At the HSE06 hybrid DFT level, tungsten on the gallium site with added fluorine near the interface of a-Al2O3 on a-InGaZnO4 (0.5 Å from interface 1 on the amorphous InGaZnO4 side) (remark: one site in one model; one charge is only metastable; the glass itself may hold the carrier; includes a wider rearrangement of the stack; this method missed its lab check) shows a thermodynamic transition level ε(+2/+1) relative to the valence band maximum of amorphous InGaZnO4 of 3.21 eV.
At the scalar-relativistic PBE0 level, the Ru + Pt system (two neutral atoms in free space) (lowest-lying state found, central collision (b = 0), energy in the centre-of-mass frame) (remark: not checked against measurements; lacks spin-orbit coupling, which matters here) shows an apsis of the collision at 1 eV of 1.828 Å, an apsis of the collision at 3 eV of 1.760 Å, an apsis of the collision at 10 eV of 1.614 Å, an apsis of the collision at 30 eV of 1.422 Å and an apsis of the collision at 100 eV of 1.183 Å.
According to PBE0-D3(BJ), the gas-phase reaction SiMe3Br → SiMe3 + Br has a Si-Br bond length to the leaving ligand in the reactant of 2.248 Å, a total Wiberg-Mayer bond order to the dissociating ligand of 0.88, a k_rel (relaxed force constant) of the bond undergoing dissociation of 203 N/m, a Σq_Bader over the atoms of the leaving ligand, reactant state of -0.74 e and an electronic bond dissociation energy without fragment relaxation of 431 kJ mol⁻¹.
According to r²SCAN-D4//ωB97X-D3(BJ), neutral loss of CO on electron ionization of gaseous FeF2(CO)3 (products: FeF2(CO)2⁺ + CO + 2 e⁻) (remark: not checked against measurements; a ground state's spin is unsure) has a thermodynamic threshold (T = 0 K) of 9.22 eV.
At the DD-r²SCAN level, a W_i center in diamond cubic Si (total magnetic moment 1 μB for q = +1 and 0 μB for q = 0) (remark: such values missed their lab check) shows an emission linewidth at 0 K for electron capture by the +1 charge state of 0.11 eV and a PL band width W(0 K) for hole capture by the 0 state of 0.11 eV.
At the CCSD(T)//ωB97X-D3(BJ) level, gaseous TaI4 (name: tantalum tetraiodide) (remark: not checked against measurements) shows a vertical IE of 6.53 eV, an adiabatic ionisation potential (AIP) of 6.59 eV and an adiabatic electron affinity EA_ad of 2.41 eV.
According to r²SCAN+rVV10, atomic F adsorbed on hydroxylated wurtzite ZnO(10-10), with 3.0 terminal OH, 3.0 bridging OH and 3.0 H2O per nm² (adsorbate surface density 0.75 × 10¹⁸ m⁻²) (remark: a self-trapped state could be lower; the gap nearly closes, so it's sensitive to the cell and method) has a minimum F-Zn distance between adsorbate F and surface Zn of 1.99 Å.
At the LAK on r²SCAN geometries level, an O atom (bonded to 3 In; 1.69 Å from the defect) at interstitial H (charge +1; as a hydroxyl; nearest metals In at 2.5 Å, In at 2.5 Å, In at 3.0 Å, In at 3.0 Å and In at 3.0 Å) in amorphous In-Ga-Zn oxide (In:Ga:Zn = 5:1:3) (remark: such values missed their lab check; a learned potential made the glass) shows a ¹⁷O quadrupole coupling constant (C_Q) of 2.73 MHz.
According to ωB97M-V//ωB97X-D3(BJ), the gas-phase dissociation CHF=CF⁺ → C2HF⁺ + F (parent molecule: 1,2-difluorovinyl radical) (remark: not checked against measurements; a ground state's spin is unsure) has a dissociation energy (T = 0 K) of 3.73 eV.
At the r²SCAN+rVV10 level, indium and niobium co-doped tetragonal-phase ZrO2 (P42/nmc), at 3.12% and 3.12% of cation sites, respectively (fully relaxed, single Zr30InNbO64 SQS) shows a mean net Bader charge of In of 2.03 e, a mean net Bader charge of Zr of 2.70 e, a mean net Bader charge of Nb of 2.85 e and a mean net Bader charge of O of -1.34 e.
According to scalar-relativistic r²SCAN, the B + Rb system (two neutral atoms in free space) (lowest of the calculated electronic states) has an E_HOMO at R = 0.4 Å of -3.03 eV, an E_HOMO at R = 0.45 Å of -3.05 eV, an E_HOMO at R = 0.5 Å of -3.04 eV, an E_HOMO at R = 0.6 Å of -2.86 eV, an E_HOMO at R = 0.7 Å of -3.82 eV and an E_HOMO at R = 0.8 Å of -4.31 eV.
At the RPBE on rescaled rev-vdW-DF2 geometries level, the C_Mo defect 4.6 Å below the Mo(100) surface (C displaced from the lattice site after relaxation) (remark: the same calculation in rev-vdW-DF2 missed its lab check on pure metals) shows a substitution energy of C for Mo (C referenced to gas-phase CH4 minus 2 H2, Mo to solid Mo) of 3.97 eV.
At the ωB97M-V without VV10//ωB97X-D3(BJ) level, gaseous TiMeCl2 (name: dichloro(methyl)titanium) shows a dipole moment of 1.63 D.
At the ωB97M-V/SMD//B3LYP-D4 with no outer waters level, [ZrF(OH)2(H2O)4]⁺ in aqueous solution (pentagonal-bipyramidal geometry, singlet state) shows a highest occupied molecular orbital (HOMO) energy of -11.086 eV, an E(LUMO) (may correspond to a diffuse state) of 0.433 eV, an implicit solvation energy of -390.3 kJ mol⁻¹ and a total dipole moment (COM origin) of 12.81 D.
At the ωB97X-D3(BJ) level, gaseous SiI(NMe2)⁺ (doublet, cation of: (dimethylamido)iodosilicon) shows a Si–I interatomic distance of 2.345 Å, a Si–N interatomic distance of 1.645 Å and an I–Si–N interatomic angle of 123 deg.
At the r²SCAN+rVV10 with HSE06 band edges level, P on Sb's site in AlSb (F-43m) (in the growth that favours it most, with chemical potentials relative to the elements of -1.46 eV for P and -0.48 eV for Sb) (remark: the defect may not keep this charge in a larger cell; not checked against measurements) shows a formation energy (charge -1, Fermi level at VBM) of 2.51 eV and a formation energy (charge -2, Fermi level at VBM) of 4.91 eV.
At the HSE06 (relaxed in HSE06) level, interstitial F in non-crystalline In-Ga oxide of metal ratio In:Ga = 2:1 (fluoride site in the -1 state, F–cation distances 1.98 Å (Ga), 2.21 Å (In), 2.35 Å (In), E_F at the CB edge, vs. ½F2) (remark: a learned potential made the glass; not checked against measurements; one site in one model) shows an energy of formation for charge state -1 of -3.38 eV.
At the RPBE//rev-vdW-DF2 level, the decomposition of adsorbed Ir(cyclo[CCHCHCHCH]) to an adsorbed iridium atom and adsorbed cyclo[CCHCHCHCH] on the IrAl(110) surface terminated by both aluminum and iridium (remark: this method puts whole depositions too far uphill) shows an energy change of the surface reaction, each species adsorbed on its own of 1.30 eV.
At the HSE06 on r²SCAN geometries level, an O vacancy holding one H (charge 0; as H on metal; the missing O was bonded to 3 In; nearest metals In at 2.0 Å, In at 2.2 Å, In at 2.4 Å, Zn at 3.4 Å and Zn at 3.5 Å) in amorphous oxide with a metal composition of In:Ga:Zn = 3:1:2 (remark: not checked against measurements; a learned potential made the glass; it may ionize in a larger cell; this form is never the stable one in HSE06) shows an overall ESR hyperfine broadening from In, Ga and H nuclei (standard deviation σ) of 754.4 mT, a square root of the second central moment of the full EPR spectrum due to In, Ga and H hyperfine interactions without the nucleus contributing most of 87.6 mT and a normalized participation ratio of the spin density (~170-atom cell) of 0.024.
According to rev-vdW-DF2, CH3NH* dissociation to CH2NH* + H* on the Al3Sc(111) surface exposing both Al and Sc has a length of the breaking C-H bond in the transition state of 1.80 Å, a magnitude of the imaginary vibrational wavenumber at the saddle point, slab kept rigid of 694 1/cm, a total net Bader charge of the adsorbed species in the TS geometry of -1.32 e and a zero-point vibrational energy correction to the forward reaction barrier of -0.19 eV.
According to DFT (PBEsol), a (401)-oriented AlRu surface (Pm-3m, cubic) (unreconstructed, vicinal to Al-ended (100), lowest-energy edge termination in PBEsol at midway chemical potentials, whose least coordinated atom is Al with 6 neighbours, with 0.5 more Al atoms per period than the crystal and its terraces would have) (remark: not checked against measurements) has a WF of 3.69 eV.
According to r2SCAN meta-GGA, a P_O center in low quartz (O2Si) (total spin moment of 1 μB in the +2 charge state and 2 μB in the +1 charge state, with a metastable structure in the +2 charge state) (remark: it has rearranged away from the named sites; the spin is unsure) has a ΔQ in the one-dimensional configuration coordinate diagram (+2/+1) of 7.96 amu^½ Å and a maximum displacement of any atom between the q = +2 and q = +1 geometries of 0.65 Å.
According to a mean-field microkinetic model on RPBE//rev-vdW-DF2 (worse than guessing on published processes), the three-pulse thermal ALD process for NiAl with NiCl2 first, Al(CH3)2Cl second and H2 third on Al- and Ni-co-terminated NiAl(110) (doses: 10 Pa for 2 s then 100 Pa for 10 s then 100 Pa for 10 s, with 5 s purges) (remark: this model missed its lab check; growth from the precursor alone may be false; self-limited growth, off the film's composition) has a net Al atom uptake per ALD cycle at 100 °C of 0.00 atoms/nm², a net Ni atom uptake per ALD cycle at 100 °C of 2.4 atoms/nm², a net Al atom uptake per ALD cycle at 200 °C of 0.00 atoms/nm², a net Ni atom uptake per ALD cycle at 200 °C of 4.2 atoms/nm², a net Al atom uptake per ALD cycle at 300 °C of 1.1 atoms/nm² and a net Ni atom uptake per ALD cycle at 300 °C of 6.4 atoms/nm².
At the rev-vdW-DF2 level, CH3C(CH2)OH adsorbed on Si-terminated CoSi2(111) (remark: this method missed its lab check on binding energies) shows an adsorption free energy in the harmonic approximation at 200 °C and 10 Pa of 0.41 eV, an adsorption free energy in the harmonic approximation at 300 °C and 10 Pa of 0.66 eV and an adsorption free energy in the harmonic approximation at 400 °C and 10 Pa of 0.90 eV.